Calculated properties

La6SbAs3S2 (C2/m) by r2SCAN+rVV10 -> imaginary dielectric function ε$_2$ (interband only) at 3 eV 6.6, imaginary dielectric function ε$_2$ (interband only) at 5 eV 7.4
magnesium iridium platinum germanide (Mg$_4$IrPtGe$_2$) (P$\bar{6}$m2, no. 187) by DFT (r2SCAN) -> D(E$_F$) 0.16 per eV per atom
chromium iridium telluride (CrIrTe$_4$) (C2/m, no. 12) by r2SCAN+rVV10 -> EFG tensor eigenvalue V$_{zz}$ for Cr 0.89 ×10²¹ V/m², electric field gradient asymmetry η at the chromium nucleus 0.60, Cr NQCC (absolute value) 3.22 MHz, highest pure quadrupole resonance frequency of chromium 1.70 MHz
Y2InGa (P4/mmm) by DFT (r2SCAN) (remark: metallic, and in good metals electrons carry most of the heat) -> bulk-to-shear modulus ratio 2.19, longitudinal speed of sound 4.13 km/s, sound velocity v$_T$ (shear mode) 2.20 km/s, Debye-averaged speed of sound 2.45 km/s, Debye temp. 252 K, minimum lattice thermal conductivity κ$_{min}$ 0.56 W/(m·K)
RuI$_3$Br (P2$_1$/m, no. 11) by r2SCAN+rVV10 -> magnetic moment per atom 0.00 μB/atom
rubidium hafnium bromide (RbHf$_2$Br$_9$) (P2/c, no. 13) by r2SCAN+rVV10 -> Hf NQCC (absolute value) 339 MHz, highest pure quadrupole resonance frequency of hafnium 70.1 MHz
Ti4MoTe4 (I4/m) by DFT (r2SCAN) -> mean atomic volume 23.0 A^3/atom
CsPbScF6 (P312) by DFT (r2SCAN) -> electron eff. mass (ab plane) 3.3 m_0, electron effective mass m$_e$* along the c direction 0.87 m_0
intermetallic Ta$_4$Ir$_5$In (Pmmm, no. 47) by DFT (r2SCAN) -> free-carrier plasma energy without interband screening 5.51 eV, smallest eigenvalue of the unscreened plasma frequency tensor 2.74 eV, lowest bulk plasmon energy 14.44 eV, absorptance averaged over the solar spectrum in the opaque limit 40 %, luminous transmittance of a 10 nm thick film 18 %, hyperbolic bandwidth 0.00 eV
intermetallic MnPtAuZn (P4mm, no. 99) by DFT (r2SCAN) -> Zn NQCC (absolute value) 3.65 MHz, highest pure quadrupole resonance frequency of zinc 1.10 MHz
lanthanum nickel silicide (La$_2$Ni$_3$Si) (P6$_3$/mmc, no. 194) by DFT (r2SCAN) -> Ni NQCC (absolute value) 7.84 MHz, highest pure quadrupole resonance frequency of nickel 4.27 MHz, EFG tensor eigenvalue V$_{zz}$ for Si 0.45 ×10²¹ V/m², electric field gradient asymmetry η at the silicon nucleus 0.00
intermetallic Ti$_2$TaIr (P4$_2$/mmc, no. 131) by DFT (r2SCAN) -> 450 nm reflectance 59 %, 550 nm reflectance 65 %, 633 nm reflectance 64 %, 650 nm reflectance 63 %
potassium bismuth neptunium sulfide (K$_4$BiNp$_3$S$_8$) (R$\bar{3}$m, no. 166) by r2SCAN+rVV10 -> E$_{form}$ -1.70 eV/atom
zirconium titanium gold nitride (ZrTiAuN) (Cmcm, no. 63) by DFT (r2SCAN) -> Bader partial charge averaged over Zr sites 1.75 e, Bader partial charge averaged over Ti sites 1.49 e, Bader partial charge averaged over Au sites -1.28 e, Bader partial charge averaged over N sites -1.96 e
C$_{10}$H$_{10}$F$_2$O$_6$ (P$\bar{1}$, no. 2) by hybrid DFT (HSE06) -> calculated E$_g$ 6.09 eV
thallium iron chloride (TlFeCl$_4$) (P2$_1$/m, no. 11) by r2SCAN+U+rVV10 -> magnetic moment per atom 0.00 μB/atom